gaseous (N,N'-diisopropylacetamidinato)copper dimer ([Cu(iPr-amd)]2), Cu atom (bonded to 2 N; one of 2 alike), isolated molecular species | r²SCAN+rVV10 | Cu-N bond distance 1.86 Å